{"compound": "[Cr(C6H5O7)(H2O)3] in aqueous solution", "system": "octahedral, quartet, ligand bound by 1 alcohol O and 2 carboxyl O, protonated at carboxyl O; ligand, in any protonation state: citrate", "method": "B3LYP-D4/C-PCM with 12 explicit outer waters", "mean bond length from Cr to the ligand's alcohol O [Å]": 1.931, "dav(Cr–O_carboxyl) [Å]": 1.964, "average Cr–O distance to the coordinated water molecules [Å]": 2.024, "H-bond count with outer waters (solute as donor)": 6, "count of accepted hydrogen bonds from outer-sphere water": 5}